{"compound": "tetragonal C2La", "space_group": "I4/mmm", "method": "GGA-PBE", "ρ [g/cc]": 5.27, "energy relative to competing phases [meV per atom]": -6, "cohesive energy E_c [eV/atom]": 6.81, "DOS at E_F [per eV per atom]": 0.35, "lab value": "density = 5290 kg/m³ (CaC2 type)"}
{"compound": "Nb4Ta3V", "space_group": "Im-3m", "method": "r²SCAN", "theoretical bandgap energy [eV]": 0.00}